| formula | space group | case | theory | remark | result |
|---|---|---|---|---|---|
| CeZrNi4 | F-43m | +1% uniaxial strain along [111] | LAK | - | D(E) averaged from about 0.2 eV below to about 0.2 eV above EF 1.307 states/eV per atom |
| WHfSe4 | P3m1 | - | PBE | - | D(E) averaged from about 0.2 eV below to about 0.2 eV above EF 0.298 states/eV per atom |
| SrMn₂BiO₆ (strontium manganese bismuth oxide) | I4mm, tetragonal | -2.4% uniaxial strain along [100] | r²SCAN | - | D(E) averaged from about 0.2 eV below to about 0.2 eV above EF 0.111 states/eV per atom; spin polarisation near the Fermi level 100 %; maximum site-projected spin moment 2.962 μB; elastic strain energy 5.193 meV per atom; longitudinal stress in uniaxial tension (+) or compression (−) -6.252 GPa |
| HfTiN (hafnium titanium nitride) | Cmmm, orthorhombic | -3% biaxial strain in the (100) plane, other dimensions held | optB88-vdW | - | D(E) averaged from about 0.2 eV below to about 0.2 eV above EF 0.441 states/eV per atom; elastic strain energy 43.69 meV per atom; mean in-plane normal stress in the tension-positive convention -18.27 GPa |
| L11 PtCu | - | +1% uniaxial strain along [0001] | LDA | - | D(E) averaged from about 0.2 eV below to about 0.2 eV above EF 0.391 states/eV per atom; avg. Fermi velocity vF 7.990 10⁵ m/s; elastic strain energy 1.337 meV per atom; longitudinal stress in uniaxial tension (+) or compression (−) 3.192 GPa |
| RhRu₂Al₃ intermetallic | P3̄m1, trigonal | on the lattice of RhNi2Al3 | WC | - | D(E) averaged from about 0.2 eV below to about 0.2 eV above EF 0.492 states/eV per atom |
| Sr2TiNbO6 | I4/m | - | r²SCAN | - | D(E) averaged from about 0.2 eV below to about 0.2 eV above EF 0.219 states/eV per atom |
| hcp Re | P63/mmc | - | r²SCAN | - | D(E) averaged from about 0.2 eV below to about 0.2 eV above EF 0.802 states/eV per atom; avg. Fermi velocity vF 5.739 10⁵ m/s |
| Zn₂CdPb intermetallic | F4̄3m, cubic | - | PBEsol | doubtful | D(E) averaged from about 0.2 eV below to about 0.2 eV above EF 0.355 states/eV per atom |
| HfTa₃C₄ (hafnium tantalum carbide) | Pm3̄m, cubic | +2% biaxial strain in the (111) plane | RPBE | - | D(E) averaged from about 0.2 eV below to about 0.2 eV above EF 0.297 states/eV per atom; elastic strain energy 16.04 meV per atom; mean in-plane normal stress in the tension-positive convention 10.87 GPa |
| CsNdTe₂ (cesium neodymium telluride) | R3̄m, rhombohedral | - | PBEsol | - | D(E) averaged from about 0.2 eV below to about 0.2 eV above EF 1.690 states/eV per atom; avg. Fermi velocity vF 0.526 10⁵ m/s; spin polarisation near the Fermi level 99.77 %; maximum site-projected spin moment 2.988 μB |
| FeIrP (iron iridium phosphide) | Amm2, orthorhombic | - | RPBE | - | D(E) averaged from about 0.2 eV below to about 0.2 eV above EF 0.371 states/eV per atom; spin polarisation near the Fermi level -64.04 %; maximum site-projected spin moment 2.489 μB |
| NaAuH2O2 | Pm | - | SCAN | - | D(E) averaged from about 0.2 eV below to about 0.2 eV above EF 0.104 states/eV per atom |
| In2NSb | P4/mmm | - | r²SCAN | - | D(E) averaged from about 0.2 eV below to about 0.2 eV above EF 0.536 states/eV per atom; avg. Fermi velocity vF 5.360 10⁵ m/s |
| Mn₃Fe₄Ni intermetallic | C2/m, monoclinic | - | RPBE | doubtful | D(E) averaged from about 0.2 eV below to about 0.2 eV above EF 1.215 states/eV per atom; spin polarisation near the Fermi level 6.91 %; maximum site-projected spin moment 2.351 μB |
| V₃Se₄ (vanadium selenide) | C2/m, monoclinic | - | LDA | - | D(E) averaged from about 0.2 eV below to about 0.2 eV above EF 0.538 states/eV per atom; spin polarisation near the Fermi level 12.26 %; maximum site-projected spin moment 1.712 μB |